Computed values

vdW-DF2 predicts that CoCp(CO)2 adsorbed on bare Ti(0001) (coverage 0.84 per nm², intact) (remark: the same calculation in r2SCAN+rVV10 missed its lab check; partly dissociated, with a bond stretched by over 18%) has an E<sub>slab</sub>+ads − E<sub>slab</sub> − E<sub>ads</sub>,free of -5.56 eV. RPA@PBEsol//r2SCAN+rVV10 predicts that CF<sub>2</sub> adsorbed on clean cubic TaN(100) (distorted) (molecular adsorbate, areal density 0.65 nm⁻²) (remark: not checked against measurements; the thin slab distorts; the surface is metastable, as it has a lower form; at best metastable, as a reacted form is lower in r2SCAN+rVV10) has an E<sub>slab</sub>+ads − E<sub>slab</sub> − E<sub>ads</sub>,free of -1.90 eV. r2SCAN+rVV10//rev-vdW-DF2 gives CH3 adsorbed on Al-terminated RuAl(100) precovered with 7.4 CH3 per nm² (periodic surface cell of 1.07 square nanometres) (remark: the same calculation in rev-vdW-DF2 missed its lab check on clean surfaces; the layer rearranges into a higher form than its reference, and a lower one may exist) a chemisorption or physisorption energy (negative if bound) of -1.33 eV and an adsorption energy penalty vs. the clean surface (positive = weaker binding) of 0.79 eV. rev-vdW-DF2 gives Al(CH<sub>3</sub>)<sub>3</sub>* on Al-terminated θ-CuAl<sub>2</sub>(001) precovered by CH<sub>3</sub>* at 6.8 nm⁻² (periodic surface cell of 1.46 square nanometres) (remark: this method missed its lab check on clean surfaces; the surface itself rearranges) a chemisorption or physisorption energy (negative if bound) of -0.50 eV. ωB97M-V//r2SCAN+rVV10 predicts that N<sub>2</sub>O adsorbed on hydroxylated m-ZrO<sub>2</sub>(-111), 4.5 bridging OH nm⁻² (molecular adsorbate, areal density 0.75 nm⁻²) (remark: not checked against measurements) has an E<sub>slab</sub>+ads − E<sub>slab</sub> − E<sub>ads</sub>,free of -0.54 eV. r2SCAN+rVV10 gives WF6 adsorbed on hydroxylated monoclinic HfO2(001), with 7.6 bridging OH per nm² (coverage 0.95 per nm², intact) (remark: not checked against measurements) an E<sub>slab</sub>+ads − E<sub>slab</sub> − E<sub>ads</sub>,free of -1.63 eV. optB88-vdW//rev-vdW-DF2 predicts that atomic Br adsorbed on N/Ti-terminated TiN(100) (remark: the same calculation in rev-vdW-DF2 missed its lab check) has a chemisorption or physisorption energy (negative if bound) of -3.55 eV and a formation energy relative to HBr(g) and H<sub>2</sub>(g) of -1.93 eV. HSE06-D3//r2SCAN+rVV10 predicts that SiH(NMe2)3 adsorbed on α-cristobalite SiO2(101) with 4.9 single silanols per nm² (coverage 0.61 per nm², intact) (remark: the same calculation in r2SCAN+rVV10 missed its lab check) has an E<sub>slab</sub>+ads − E<sub>slab</sub> − E<sub>ads</sub>,free of -0.99 eV.